At the DFT-r2SCAN level, tetragonal Mn₆FeOsIr₂ (I4₁md, tetragonal) shows a largest atomic moment of 3.75 μB, a magnetisation of 0.00 T, a size of the spin polarisation at Fermi level of 0.0 % and a lead of parallel spins over the best other order of -374 meV per magnetic atom.